Within PBEsol, the (101) surface of Co2CuAl3 in P4/mmm (5.4 Å film) is found to have a net magnetic moment of 0.2 μB/atom.

Within HSE06, Mn2FePd3Ni3 in R32 (remark: not the ground state) is found to have a net magnetic moment of 1.7 μB/atom.